Calculated properties

Task: estimate the detailed balance with unit sticking on r2SCAN+rVV10//rev-vdW-DF2 result for cyclo[CH(SiH3)CHCHCHCH] adsorbed on Ni/Si-terminated NiSi(010) (axes b < a < c) (remark: the same calculation in rev-vdW-DF2 missed its lab check on binding energies).
Answer: log10 of the thermal desorption rate constant k_des in s⁻¹ at 200 °C -13.7, log10 of the thermal desorption rate constant k_des in s⁻¹ at 300 °C -7.7 and log10 of the thermal desorption rate constant k_des in s⁻¹ at 400 °C -3.6